[HSE06 on r²SCAN geometries] ZnSe (space group F-43m), coherent twin boundary on (111), a rotation twin, with 2×10²⁰ free electrons per cm³ (remark: not checked against measurements; the cell has little or no gap): fault energy = 7.0 mJ/m²
[DFT-r2SCAN] IrAl (space group Pm-3m), antiphase boundary on (110), with a shift of 1/2[1-11], after sliding sideways from the ideal structure, under 2% compressive biaxial strain in the plane (remark: this method missed its lab check): fault energy = 516 mJ/m²
[RPBE on r²SCAN geometries] AuCu3 (space group Pm-3m, cubic), intrinsic superlattice stacking fault (S-ISF) on (111), with a shift of 1/3[-1-12], under 3% tensile strain along the plane's normal, counting the work against that constant stress (remark: the same calculation in r2SCAN missed its lab check): fault energy = 26.9 mJ/m²
[LDA on r²SCAN geometries] GaNi3 (space group Pm-3m, cubic), superlattice extrinsic stacking fault (SESF) on (111), with a shift of 1/3[-1-12] on each of two neighbouring planes (remark: the same calculation in r2SCAN missed its lab check): fault energy = 97.7 mJ/m²
[DFT-r2SCAN] AlN (space group P6_3mc, hexagonal), (0001) lamella of four cubic-stacked layers, both faces together (remark: not checked against measurements): fault energy = 423 mJ/m², fault energy before relaxation = 453 mJ/m²
[LDA on r²SCAN geometries] Hf (space group P63/mmc), I1 stacking fault on (0001), under 2% tensile biaxial strain in the plane (remark: not checked against measurements): fault energy = 210 mJ/m²
[HSE06 on r²SCAN geometries] InAs (space group F-43m), coherent twin boundary on (111), a rotation twin, with 10×10²⁰ free holes per cm³ (remark: not checked against measurements; the cell has little or no gap): fault energy = 13.0 mJ/m²
[LDA on r²SCAN geometries] GaN (space group F-43m), twin lamella three spacings thick on (111), both faces together (remark: not checked against measurements): fault energy = -46.3 mJ/m²
[DFT-r2SCAN] Ru (space group Fm-3m, cubic), intrinsic SF on (111), under 3% tensile strain along the plane's normal, counting the work against that constant stress (remark: not checked against measurements): fault energy = -429 mJ/m²
[PBEsol on r²SCAN geometries] Ge (space group Fd-3m, cubic), intrinsic SF on (111), under 3% compressive strain along the plane's normal, counting the work against that constant stress (remark: not checked against measurements): fault energy = 89.4 mJ/m²
[LDA on r²SCAN geometries] ScAl3 (space group Pm-3m, cubic), intrinsic superlattice stacking fault (S-ISF) on (111), with a shift of 1/3[-1-12] (remark: the same calculation in r2SCAN missed its lab check): fault energy = 259 mJ/m²
[LDA on r²SCAN geometries] AlNi (space group Pm-3m, cubic), (110) APB, with a shift of 1/2[1-11], after sliding sideways from the ideal structure, under 2% compressive biaxial strain in the plane (remark: the same calculation in r2SCAN missed its lab check): fault energy = 553 mJ/m²
[LDA on r²SCAN geometries] PdCu (space group Pm-3m, cubic), (112) APB, with a shift of 1/2[11-1] (remark: the same calculation in r2SCAN missed its lab check): fault energy = 208 mJ/m²
[LDA on r²SCAN geometries] Mo (space group Im-3m), coherent twin boundary on (112), under 2% tensile biaxial strain in the plane (remark: not checked against measurements): fault energy = 611 mJ/m²
[LDA on r²SCAN geometries] PbS (space group Fm-3m, cubic), coherent (111) twin boundary with anions at the boundary plane (remark: not checked against measurements): fault energy = 159 mJ/m²
[LDA on r²SCAN geometries] GaP (space group F-43m, cubic), intrinsic SF on (111), with 10×10²⁰ free electrons per cm³ (remark: not checked against measurements): fault energy = 29.6 mJ/m²
[RPBE on r²SCAN geometries] Pt (space group Fm-3m, cubic), coherent (111) twin boundary, under 2% compressive biaxial strain in the plane (remark: not checked against measurements): fault energy = 99.7 mJ/m²
[PBEsol on r²SCAN geometries] BN (space group F-43m, cubic), intrinsic SF on (111), with 10×10²⁰ free holes per cm³ (remark: not checked against measurements): fault energy = 172 mJ/m²
[RPBE on r²SCAN geometries] intrinsic SF on (111) in a disordered face-centred cubic Ir0.75Pt0.25 alloy, without segregation (remark: the same calculation in r2SCAN missed its lab check): fault energy = 328 mJ/m²
[RPBE on r²SCAN geometries] Ta (space group Im-3m, cubic), coherent (112) twin boundary, after sliding sideways from the ideal structure, under 3% compressive strain along the plane's normal, counting the work against that constant stress (remark: not checked against measurements): fault energy = 273 mJ/m²
[LDA on r²SCAN geometries] ZnO (space group P6_3mc, hexagonal), (10-10) inversion domain boundary with the IDB* structure, under 2% compressive biaxial strain in the plane (remark: not checked against measurements): fault energy = 222 mJ/m²
[PBEsol on r²SCAN geometries] Si (space group Fd-3m), coherent twin boundary on (111) (remark: not checked against measurements): fault energy = 6.8 mJ/m²
[RPBE on r²SCAN geometries] AlRh (space group Pm-3m, cubic), (110) APB, with a shift of 1/2[1-11], after sliding sideways from the ideal structure, under 2% tensile biaxial strain in the plane (remark: the same calculation in r2SCAN missed its lab check): fault energy = 632 mJ/m²
[LDA on r²SCAN geometries] CdTe (space group F-43m), twin lamella three spacings thick on (111), both faces together (remark: not checked against measurements): fault energy = 14.2 mJ/m²
[LDA on r²SCAN geometries] InSb (space group F-43m, cubic), intrinsic SF on (111), under 3% tensile strain along the plane's normal, counting the work against that constant stress (remark: not checked against measurements): fault energy = 32.0 mJ/m²
[PBEsol on r²SCAN geometries] ZnCu (space group Pm-3m, cubic), (112) APB, with a shift of 1/2[11-1] (remark: the same calculation in r2SCAN missed its lab check): fault energy = 120 mJ/m²
[LDA on r²SCAN geometries] Cu3Pd (space group Pm-3m), superlattice extrinsic stacking fault on (111), with a shift of 1/3[-1-12] on each of two neighbouring planes (remark: the same calculation in r2SCAN missed its lab check): fault energy = 18.3 mJ/m²
[PBEsol on r²SCAN geometries] intrinsic SF on (111) in a disordered face-centred cubic Cu0.917In0.083 alloy, without segregation (remark: the same calculation in r2SCAN missed its lab check): fault energy = 4.7 mJ/m²
[DFT-r2SCAN] W (space group Im-3m, cubic), coherent (112) twin boundary (remark: not checked against measurements): fault energy = 827 mJ/m²
[PBEsol on r²SCAN geometries] SiC (space group F-43m, cubic), coherent (111) twin boundary, a rotation twin, under 2% compressive biaxial strain in the plane (remark: not checked against measurements): fault energy = -25.6 mJ/m²
[DFT-r2SCAN] Y (space group P6_3/mmc, hexagonal), (0001) lamella of four cubic-stacked layers, both faces together (remark: not checked against measurements): fault energy = 297 mJ/m², fault energy before relaxation = 310 mJ/m²
[HSE06 on r²SCAN geometries] ZnS (space group F-43m, cubic), (110) APB, after sliding sideways from the ideal structure, with 2×10²⁰ free holes per cm³ (remark: not checked against measurements; the cell has little or no gap): fault energy = 2436 mJ/m²